First-principles data

WRh8, (110)-oriented slab, about 11 Å thick ({100} on the underlying cubic axes) | HSE06 hybrid DFT | work function: 4.79 eV
ScAsS in P4/nmm, tetragonal, (100)-oriented surface, 9.1 Å film | HSE06 hybrid DFT (remark: doubtful) | work function: 5.16 eV
Zr3FeCu in C2/m, (100) surface, 11.8 Å film | HSE06 hybrid DFT | work function: 2.81 eV
Ba4LaO5 in I4, tetragonal, (100)-oriented surface, 12.8 Å film | DFT (PBEsol) | work function: 2.34 eV
V5Al in Cmmm, orthorhombic, (100)-oriented surface, 8.6 Å film | DFT-LDA | work function: 5.22 eV
Fe5Ni6Ge, (001)-oriented slab, about 10 Å thick (on the ordered crystal's own axes), with Co for the outermost Fe | GAM | work function: 4.36 eV
rhombohedral trinickel diselenide in R32, rhombohedral, (10-10)-oriented surface, 8.6 Å film | r2SCAN meta-GGA | work function: 4.97 eV
ZrSnTeS3, 2D sheet | HSE06 hybrid DFT (remark: doubtful: this k-mesh is coarse for a metal) | work function: 5.72 eV
Sr2Ag2In in C2/c, monoclinic, (100)-oriented surface, 15.4 Å film | r²SCAN+D4 | work function: 2.40 eV
WVO4 in Pmn21, (100) surface, 4.2 Å film | r2SCAN meta-GGA | work function: 5.11 eV
BaSrIrGa in R3m, rhombohedral, (11-20)-oriented surface, 6.5 Å film | HSE06 hybrid DFT | work function: 2.62 eV
LaCuIn2 in Cmcm, orthorhombic, (110)-oriented surface, 8.3 Å film | r2SCAN meta-GGA | work function: 4.11 eV